Calculated properties

formula  space group  system  functional  remark  result
Zr2ZnN  R-3m  Sn substituting for Zr, 1 in 14  GGA-PBEsol  -  substitution energy E_sub 1.74 eV
chi-WCo3  -  Bi atom occupying a Co lattice site, 1 in 18  HISS  -  net spin magnetic moment per cell 29.9 μ_B; maximum local spin moment 1.943 μ_B
HfZrTiS3Se3  Cm  -  HSE06+D3  -  average distance d_avg from Zr to the 6 nearest atoms 2.607 Å; average distance d_avg from Ti to the 6 nearest atoms 2.501 Å
La2MnIr3  R-3m  neutral Ir vacancy, 24-atom cell, from the pure elements  HSE06  doubtful: it includes the strain energy of another functional's geometry  energy of formation 2.42 eV
Mg2Rh  I4/mmm  neutral missing Mg atom, 27-atom cell, Mg-rich  HSE06  doubtful: it includes the strain energy of another functional's geometry  energy of formation 2.48 eV
Hf3TiS4Se4  -  Y substituting for Hf (site 2 of 3) in a sheet, 1 in 9  GGA-PBEsol  doubtful  workfunction 5.99 eV
LiCaCoH6  F-43m  (110) surface, 9.4 Å film  HSE06  -  surface energy σ 0.56 J m-2
NiAs-type titanium monosulphide  -  Fe atom occupying a Ti lattice site, 1 in 18  HSEsol  doubtful: the cells may be in different spin or electronic states, so their differences needn't come from the stated change  net spin magnetic moment per cell 5.215 μ_B
SrCo2Sb2  I4/mmm  -  GGA-PBEsol  -  density of states within about 0.2 eV of the Fermi energy 0.580 states/eV per atom; spin polarization near EF 5.05 %; shear modulus (VRH average) 39.36 GPa; polycrystalline Young's modulus (Hill) 101.3 GPa; single-crystal elastic constant C11 146.8 GPa; single-crystal elastic constant C12 43.16 GPa
A15 V3Pd  Pm-3n  Si atom occupying a Pd lattice site, 25% Si  HSE06  -  density of states within about 0.4 eV of the Fermi energy 0.552 states/eV per atom
B19 WIr  -  (110) face, 3.5 Å film  HSE06  -  density of states within about 0.2 eV of the Fermi energy 0.511 states/eV per atom
Zr2TiC2  C2/m  -  GGA-PBEsol  -  lowest ω_opt(Γ) (< 0 if imaginary) 178.5 cm-1
paramontroseite VO2  Pnma  (100) surface, 4.6 Å film  HSE06  -  E_vac − E_VBM 7.10 eV
Sr2AuCu3Sn4  P-4m2  neutral missing Sr atom, 30-atom cell  optB88-vdW  -  density of states within about 0.4 eV of the Fermi energy 0.439 states/eV per atom
Ti4RhAl3  P1  -  HSE03  -  density of states within about 0.4 eV of the Fermi energy 0.659 states/eV per atom
Y2Ni4CuP3  P-4m2  neutral Y-on-Cu antisite defect, 40-atom cell  rev-vdW-DF2  -  density of states within about 0.4 eV of the Fermi energy 0.506 states/eV per atom